r2SCAN meta-GGA run on AlCaSiZn2 in #119 finished: unscreened plasma energy of free electrons = 5.08 eV, least unscreened plasma energy over polarisations = 1.88 eV, lowest plasmon = 13.97 eV, sunlight absorbed by an opaque piece = 42 %, daylight through a 10 nm film = 14 %, width of hyperbolic range = 0.54 eV
r2SCAN meta-GGA run on CoLa2SnY in #123 finished: unscreened plasma energy of free electrons = 3.78 eV, least unscreened plasma energy over polarisations = 3.44 eV, lowest plasmon = 12.12 eV, sunlight absorbed by an opaque piece = 48 %, daylight through a 10 nm film = 28 %, width of hyperbolic range = 0.00 eV
r2SCAN meta-GGA run on CaNi2In2 in C2/m finished: unscreened plasma energy of free electrons = 4.30 eV, least unscreened plasma energy over polarisations = 3.22 eV, lowest plasmon = 11.76 eV, plasmonic quality −ε1/ε2 at 633 nm = 0.65, sunlight absorbed by an opaque piece = 36 %, daylight through a 10 nm film = 36 %
r2SCAN meta-GGA run on IrNiPtTi in #47 finished: unscreened plasma energy of free electrons = 3.88 eV, least unscreened plasma energy over polarisations = 3.26 eV, sunlight absorbed by an opaque piece = 38 %, daylight through a 10 nm film = 7 %, width of hyperbolic range = 0.00 eV, mean interband ε2 from 800 to 2500 nm = 30
r2SCAN meta-GGA run on ZrAuSn2 in P4/nmm finished: unscreened plasma energy of free electrons = 4.21 eV, least unscreened plasma energy over polarisations = 3.64 eV, lowest plasmon = 14.19 eV, sunlight absorbed by an opaque piece = 39 %, daylight through a 10 nm film = 15 %, width of hyperbolic range = 0.00 eV
r2SCAN meta-GGA run on SrMg4Zn in Pmma finished: unscreened plasma energy of free electrons = 4.45 eV, least unscreened plasma energy over polarisations = 3.18 eV, lowest plasmon = 10.31 eV, plasmonic quality −ε1/ε2 at 633 nm = 0.93, sunlight absorbed by an opaque piece = 27 %, daylight through a 10 nm film = 22 %
r2SCAN meta-GGA run on Zr4InSn in P4/mcc finished: unscreened plasma energy of free electrons = 3.16 eV, least unscreened plasma energy over polarisations = 2.76 eV, lowest plasmon = 15.14 eV, sunlight absorbed by an opaque piece = 46 %, daylight through a 10 nm film = 25 %, width of hyperbolic range = 0.00 eV
r2SCAN meta-GGA run on NbW2Mo8 in C2/m finished: unscreened plasma energy of free electrons = 7.17 eV, least unscreened plasma energy over polarisations = 6.89 eV, lowest plasmon = 10.98 eV, plasmonic quality −ε1/ε2 at 633 nm = 0.02, sunlight absorbed by an opaque piece = 34 %, daylight through a 10 nm film = 15 %